formula	space group	method	cohesive energy E_coh from ACFDT-RPA [eV atom⁻¹]
cubic MgCuSn	F-43m, No. 216	the RPA on formation and cohesion (on PBEsol's orbitals)	2.77